{"formula": "bixbyite indium oxide", "case": "Tc incorporated on the In sublattice, charge +1, spin 3/2, on the In site with 6 O at a mean 2.18 Å, about S6 symmetry, nucleus: In with 6 O at 2.12 to 2.22 Å, 3.84 Å from the atom with the most spin, mean of 6 alike", "xc": "DD-PBE0 on HSE06 geometries", "¹¹⁵In nuclear quadrupole coupling constant [MHz]": -122, "net unpaired spin inside the atomic Voronoi polyhedron [electrons]": 0.003}